Calculations on WO2Cl2 adsorbed on Si-terminated tetragonal WSi2(112) precovered with 4.0 N(CH3)2 per nm² (1.24 nm² cell) with rev-vdW-DF2 (remark: the surface itself rearranges; the layer rearranges into a higher form than its reference, and a lower one may exist) yield a shortest W(adsorbate)–W(surface) bond length of 2.52 Å, a smallest bond length between W of the adsorbate and Si of the surface of 2.69 Å, a smallest bond length between O of the adsorbate and Si of the surface of 1.68 Å, a longest W-Cl bond length in the adsorbate of 2.33 Å and a longest W-O bond length in the adsorbate of 1.98 Å. With PBEsol on r2SCAN geometries, we obtain for an Rh atom inserted into amorphous As2Se3 (charge q = +2, EF − E_VBM = Eg/2, mean of the per-cell minimum-energy sites) (remark: not checked against measurements; a learned potential made the glass; the guest binds to a flaw of the glass in some cells; charge or spin leaves the guest in some cells) a solution energy relative to bulk Rh of -0.02 eV and a dissolution energy with respect to a free Rh atom of -6.69 eV. Calculations on the point defect Ti_W in 2H-WSe2 (total magnetic moment 0 μB for q = 0 and 1 μB for q = -1) with DD-r2SCAN (remark: the spin is unsure) yield a configuration-coordinate difference ΔQ between the q = 0 and q = -1 equilibrium geometries of 0.46 amu^½ Å and a ΔR_max between charge states 0 and -1 of 0.01 Å. With r2SCAN+rVV10, we obtain for the point defect Pd_Ge in Ge4Se3S [P-1] (ordered alloy, Wyckoff position 2i with 1 S and 2 Se neighbors at an average distance of 2.53 Å) (remark: the spin is unsure) a no. of unpaired e⁻ (charge 0) of 0.0, a no. of unpaired e⁻ (charge -1) of 1, a no. of unpaired e⁻ (charge -2) of 0.0 and a Pd local moment for q = -1 (PAW sphere) of 0.34 μB. With r²SCAN, we obtain for the point defect C_i in Au [Fm-3m] (preferred site, C with 4 Au nearest neighbors, CH4 as C source and H2 as by-product) (remark: this method missed its lab check on heats of solution) a solution energy E_sol excluding zero-point energy of 5.65 eV and a ZPE-corrected solution energy of 5.08 eV. Calculations on an O atom (bonded to 2 In and 1 Ga; 2.89 Å from the defect) at an O vacancy holding one H (charge -1; as H on metal; the missing O was bonded to 1 In and 2 Ga; nearest metals Ga at 1.8 Å, In at 2.1 Å, Ga at 2.1 Å, Ga at 3.4 Å and Ga at 3.6 Å) in amorphous In-Ga-O with In:Ga = 1:5 with LAK on r2SCAN geometries (remark: such values missed their lab check; a learned potential made the glass; metals trap two of the electrons, and in HSE06 such forms are almost never as stable as charge +1) yield a ¹⁷O NMR quadrupolar coupling parameter C_Q of 4.00 MHz. With r2SCAN+rVV10, we obtain for the band of the Si-H stretch of SiH bonded to Ge and two Si (one mode per cell) at the reacting site after the step B2H6(g) → BH3* + BH3(g) (at two bonded surface atoms (bare Ge and bare Ge)) on (110)-oriented silicon with hydrogen surface termination outside the reaction site (computational cell 1.3 nm² in area) (remark: the product may have lower forms) a harmonic frequency ω of 2152 1/cm, an anharmonic vibrational frequency in the Morse approximation of 2073 1/cm and a harmonic frequency with H replaced by D of 1547 1/cm. Calculations on the W_Hf-C_O complex in m-HfO2 (energetically preferred configuration in each charge state) with HSE (remark: the supercell may bias an open shell's anisotropy; not checked against measurements) yield a strain derivative of the defect formation energy, dE_f/dε, for biaxial tension in the (001) plane, q = -2, EF at the VBM of -110 meV/% and a formation energy strain slope, uniaxial tension ∥ [100], q = -2, EF − E_VBM = 0 of -111 meV/%.